DFT results

Within HSE, C on O's site next to interstitial H in monoclinic HfO2 (space group P21/c) (on the O site with 3 Hf neighbours at a mean 2.08 Å, net spin 1 μB at charge +2 and 0 μB at charge +1) (remark: it has rearranged away from the named sites; one charge is never the lowest (negative U); the host also self-traps holes; such barriers missed their lab check, and real ones can be far lower) is found to have a classical barrier to hole trapping by the defect in charge state +1, from configuration-coordinate curves of 0.39 eV and a Marcus hole-capture barrier, q = +1 of 0.38 eV.